Calculated properties

## rhombohedral antimony telluride (Sb2Te3) in R-3m
LDA results
DOS near EF (about ±0.2 eV): 0.285 states/eV per atom

## cubic HgKH3 in Pm-3m
vdW-DF3-opt2 results
DOS near EF (about ±0.2 eV): 0.119 states/eV per atom

## monoclinic InZnSr in C2/m, on the lattice of CaZnIn
SOGGA results
DOS near EF (about ±0.2 eV): 0.464 states/eV per atom

## hexagonal AuBaP in P-6m2
r²SCAN results
DOS near EF (about ±0.2 eV): 0.078 states/eV per atom

## tetragonal Tl6Pd in P4/mmm
GGA-PBEsol results
DOS near EF (about ±0.2 eV): 0.539 states/eV per atom

## cubic InSc3O in Pm-3m
GGA-PBEsol results
DOS near EF (about ±0.2 eV): 0.633 states/eV per atom
Hill shear modulus: 69.84 GPa
Hill-averaged Young's modulus: 172.4 GPa
C11: 197.3 GPa
C12: 63.60 GPa
C44: 71.90 GPa

## hexagonal Rh3CaGe2 in P6/mmm, -3% uniaxial strain along [0001], other dimensions held
LDA results
remark: doubtful: the k-mesh, or the interpolation on it, may be too coarse
DOS near EF (about ±0.2 eV): 0.306 states/eV per atom

## FeGaAl in P42/mmc
r2SCAN+SOC results
remark: not the ground state
DOS near EF (about ±0.2 eV): 0.341 states/eV per atom
largest atomic spin magnetic moment: 1.744 μ_B
maximum on-site orbital magnetic moment (absolute value): 0.037 μ_B

## monoclinic W2Hf2C3 in C2/m
r²SCAN results
DOS near EF (about ±0.2 eV): 0.382 states/eV per atom

## CsCl-type lanthanum arsenide
HSE12s results
DOS near EF (about ±0.2 eV): 0.259 states/eV per atom
average vF: 5.090 10⁵ m/s

## tetragonal WHf4N4 in I4/m, +3.6% biaxial strain in the (100) plane, other dimensions held
GGA-PBEsol results
DOS near EF (about ±0.2 eV): 0.219 states/eV per atom
strain energy per atom: 57.08 meV atom⁻¹
avg. in-plane stress (+ = tension): 19.31 GPa

## tetragonal Li2Au2La in I4/mmm, -1.6% biaxial strain in the (001) plane
PBEsol+D3(BJ) results
DOS near EF (about ±0.2 eV): 0.456 states/eV per atom
strain energy per atom: 3.124 meV atom⁻¹
avg. in-plane stress (+ = tension): -1.628 GPa

## Ca2Au2Ga3Al in Cm
HLE17 results
DOS near EF (about ±0.2 eV): 0.324 states/eV per atom

## monoclinic BiCdIn3 in P2_1/m
AM05 results
remark: doubtful
DOS near EF (about ±0.2 eV): 0.438 states/eV per atom

## monoclinic TiHf2Se6 in C2/m
LDA results
DOS near EF (about ±0.2 eV): 0.165 states/eV per atom

## tetragonal PtUP2 in P4/nmm
HSE results
DOS near EF (about ±0.2 eV): 0.472 states/eV per atom
spin polarization ratio near the Fermi energy: 30.43 %
largest atomic spin magnetic moment: 1.721 μ_B

## Nb3W3Mo2 in Cmm2, +2% uniaxial strain along [100]
r²SCAN results
DOS near EF (about ±0.2 eV): 0.566 states/eV per atom
strain energy per atom: 6.533 meV atom⁻¹
uniaxial stress σ (positive in tension): 6.305 GPa

## tetragonal Au2Rh2Ca4CN in I4/mmm, on the lattice of Sr4Rh2Au2CN
OFR2 results
DOS near EF (about ±0.2 eV): 0.311 states/eV per atom

## orthorhombic ordered In0.5Ga1.5AsBi in Pmm2, on the lattice of InGa3As2Sb2
N12 results
DOS near EF (about ±0.2 eV): 0.048 states/eV per atom

## NiIr2Se4 in C2/m, -1.6% uniaxial strain along [001]
r2SCAN+rVV10 results
DOS near EF (about ±0.2 eV): 0.690 states/eV per atom

## tetragonal AlRu5Nb4 in P4/mmm, on the lattice of Mo4Ru5Al
vdW-DF-cx results
DOS near EF (about ±0.2 eV): 1.049 states/eV per atom

## rhombohedral MgInSb in R3m, -1.2% biaxial strain in the (0001) plane
rMS-RPBEl results
DOS near EF (about ±0.2 eV): 0.329 states/eV per atom

## V2MoSn in Ama2
r²SCAN results
DOS near EF (about ±0.2 eV): 0.536 states/eV per atom

## rhombohedral CoLa2MgO6 in R-3, +0.8% uniaxial strain along [0001]
GGA-PBEsol results
DOS near EF (about ±0.2 eV): 0.555 states/eV per atom
spin polarization ratio near the Fermi energy: -99.93 %
largest atomic spin magnetic moment: 0.733 μ_B
strain energy per atom: 0.503 meV atom⁻¹
uniaxial stress σ (positive in tension): 1.813 GPa

## rhombohedral Mo2V3Hf2 in R-3m
r2SCAN+SOC results
DOS near EF (about ±0.2 eV): 1.307 states/eV per atom

## Sc2Pt6B in Fm-3m, on the lattice of Sc2Ni6B
r²SCAN results
DOS near EF (about ±0.2 eV): 0.890 states/eV per atom

## tetragonal GaCu8 in I4/mmm, +2% uniaxial strain along [001], other dimensions held
GGA-PBEsol results
DOS near EF (about ±0.2 eV): 0.325 states/eV per atom
strain energy per atom: 2.348 meV atom⁻¹
uniaxial stress σ (positive in tension): 3.582 GPa

## monoclinic PtWS2Se2 in Cm
rev-vdW-DF2 results
DOS near EF (about ±0.2 eV): 0.558 states/eV per atom

## VMo2S4 in C2/m
LDA results
DOS near EF (about ±0.2 eV): 0.604 states/eV per atom
spin polarization ratio near the Fermi energy: -6.99 %
largest atomic spin magnetic moment: 1.498 μ_B

## cubic FeBa4 in Pm-3m
HISS results
DOS near EF (about ±0.2 eV): 0.584 states/eV per atom
spin polarization ratio near the Fermi energy: -17.76 %
C11: -0.73 GPa
C12: 23.26 GPa
C44: 9.35 GPa
largest atomic spin magnetic moment: 3.047 μ_B

## hexagonal InHf4C2Sb in P-6m2, at 5 GPa
HSE results
remark: doubtful: the average over energy may be far from the value at the Fermi level itself, and can even change the other way
DOS near EF (about ±0.2 eV): 0.247 states/eV per atom

## VCu in P4/mmm
LDA results
DOS near EF (about ±0.2 eV): 1.075 states/eV per atom
average vF: 4.099 10⁵ m/s